How well do first-principles methods describe LiCoO2 (Fd-3m)?

### Lattice constant a
| source | value | notes |
|---|---|---|
| PBE+U | 8.043 Å | calculated |
| experiment | 8.002 Å | LT, cubic spinel-type |